compound & space group & system & functional & remark & E$_f$ [eV] \\
\hline
ordered Ge$_{0.75}$Si$_{0.25}$ & P3m1 & neutral silicon-on-germanium antisite defect (Si$_{\mathrm{Ge}}$) (site 3 of 6), Si-rich limit, 32-atom supercell & RPBE & doubtful: it includes the strain energy of another functional's geometry & -0.02 \\
Cs1 O6 Os2 & I4$_1$/amd & neutral oxygen vacancy defect (v$_{\mathrm{O}}$), 36 atoms per supercell, pure elements as reference & DFT-PBEsol & - & 3.06 \\
W2S3Se & P3m1 & neutral Cu interstitial, under +1% of biaxial strain in the (0001) plane, 24-atom cell, from the pure elements & PBE+rVV10L & doubtful: it includes the strain energy of another functional's geometry & 2.13 \\
Al1 In1 Li2 S4 & I-4 & neutral indium-on-aluminum antisite defect (In$_{\mathrm{Al}}$), 32 atoms per supercell, pure elements as reference & DFT-PBE & doubtful: it includes the strain energy of another functional's geometry & 1.63 \\
Co1 Ni3 Si4 & Pm & neutral nickel vacancy defect (v$_{\mathrm{Ni}}$) (site 1 of 3), 32 atoms per supercell, pure elements as reference & DFT-PBE & doubtful: it includes the strain energy of another functional's geometry & 1.90 \\
ordered Ga$_{0.5}$Al$_{0.5}$P & R3m & neutral gallium-on-aluminum antisite defect (Ga$_{\mathrm{Al}}$), 28 atoms per supercell, pure elements as reference & WC & doubtful: it includes the strain energy of another functional's geometry & 0.44 \\
Co2 Fe1 Ni1 & P3m1 & neutral cobalt vacancy defect (v$_{\mathrm{Co}}$) (next to 9 Co and 3 Fe), 36 atoms per supercell, pure elements as reference & PET-OMat-S (machine-learned potential) & - & 1.83 \\
zinc-blende aluminum phosphide & F-43m & neutral interstitial aluminum (Al$_{\mathrm{i}}$), Al-rich limit, 54-atom supercell & PBE+D3(BJ) & doubtful: it includes the strain energy of another functional's geometry & 3.75 \\
TaSiC2 & P3m1 & neutral Si vacancy, 36-atom cell, from the pure elements & DFT-PBE & - & 3.09 \\
wurtzite silicon carbide & - & neutral carbon-on-silicon antisite defect (C$_{\mathrm{Si}}$), Si-rich limit, 36-atom supercell & DFT-PBEsol & doubtful: it includes the strain energy of another functional's geometry & 4.20 \\
Hg1 S1 Se1 Zn1 & R3m & neutral mercury vacancy defect (v$_{\mathrm{Hg}}$), 28 atoms per supercell, pure elements as reference & DFT-PBEsol & - & 2.47 \\
Pd4 Y3 & R-3 & neutral yttrium-on-palladium antisite defect (Y$_{\mathrm{Pd}}$) (site 2 of 3), Pd-rich limit, 28-atom supercell & AM05 & doubtful: it includes the strain energy of another functional's geometry & 3.05 \\
ordered Ge$_{0.7}$Si$_{0.3}$ & R3m & neutral germanium vacancy defect (v$_{\mathrm{Ge}}$) (site 7 of 7), Si-rich limit, 30-atom supercell & r2SCAN+rVV10 & doubtful: it includes the strain energy of another functional's geometry & 3.24 \\
D022 tantalum trialuminide & - & neutral tantalum-on-aluminum antisite defect (Ta$_{\mathrm{Al}}$) (site 2 of 2), Ta-rich limit, 36-atom supercell & PET-OMat-S (machine-learned potential) & - & 0.77 \\
C1 N1 Ti2 & P4/mmm & neutral titanium vacancy defect (v$_{\mathrm{Ti}}$) (next to 4 C and 2 N), +1% biaxial (001) strain, 32-atom supercell, elemental reference states & DFT-PBEsol & - & 6.84 \\
tetragonal YOCl & P4/nmm & neutral Cl vacancy, 24-atom cell, from the pure elements & MACE-MPA-0 (machine-learned potential) & - & 2.97 \\
LiCoAs & P4/nmm & neutral Co vacancy, 24-atom cell, from the pure elements & SCAN & doubtful: it includes the strain energy of another functional's geometry & 0.89 \\
ordered Cd$_{0.5}$Zn$_{0.5}$O & P3m1 & neutral oxygen vacancy defect (v$_{\mathrm{O}}$) (next to 3 Cd and 1 Zn), 36 atoms per supercell, pure elements as reference & AM05 & doubtful: it includes the strain energy of another functional's geometry & 2.04 \\
BaS$_2$ (barium disulfide) & C2/c & neutral sulfur vacancy defect (v$_{\mathrm{S}}$), S-rich limit, 24-atom supercell & r2SCAN+rVV10 & - & 1.10 \\
Br1 Cl1 Li1 Na1 & R3m & neutral lithium vacancy defect (v$_{\mathrm{Li}}$), 28 atoms per supercell, pure elements as reference & AM05 & doubtful: it includes the strain energy of another functional's geometry & 4.13 \\
Be2 S4 Se1 Zn3 & R3m & neutral sulfur vacancy defect (v$_{\mathrm{S}}$) (site 4 of 4), 40 atoms per supercell, pure elements as reference & DFT-PBEsol & - & 3.66 \\
Hf1 N3 Nb1 Zr1 & Imm2 & neutral niobium-on-hafnium antisite defect (Nb$_{\mathrm{Hf}}$), 30 atoms per supercell, pure elements as reference & DFT-PBE & - & 1.37 \\
GaTe (gallium telluride) & - & neutral gallium-on-tellurium antisite defect (Ga$_{\mathrm{Te}}$) in a sheet, Te-rich limit, 36-atom supercell & DFT-PBEsol & - & 2.78 \\
kyanite (Al$_2$SiO$_5$) & - & neutral oxygen vacancy defect (v$_{\mathrm{O}}$) (site 5 of 10), 32 atoms per supercell, pure elements as reference & DFT-r2SCAN & doubtful & 7.49 \\